First-principles data

an O vacancy in a TiN(001)/amorphous HfO2/TiN(001) stack (site in the amorphous HfO2 film with 3 Hf bonds, 5.5 Å from the electrode's outermost plane at interface 2, 8.6×10¹³ cm⁻²) was studied in r2SCAN meta-GGA (remark: one site in one model; includes another atom's leaving its site), where its charge state adopted at the electrode's Fermi energy equals 2 e, its number of electrons the electrode gains from the defect, from Bader analysis equals 0.87 and its shortest distance between Hf atoms across the vacancy equals 3.61 angstrom.